compound  functional  remark  shortest interfacial Al–Rh bond, adsorbate Al to surface Rh [Å]  shortest adsorbate-surface Al-Al bond length [Å]  shortest interfacial Cl–Rh bond, adsorbate Cl to surface Rh [Å]  shortest interfacial Cl–Al bond, adsorbate Cl to surface Al [Å]  r(Al–C) within the adsorbate [Å]  r(C–H) within the adsorbate [Å]
Al(CH3)Cl2 adsorbed on Al/Rh-terminated RhAl(110)  rev-vdW-DF2  some starts fell apart, so it may be short-lived  2.44  2.96  2.56  2.46  1.95  1.10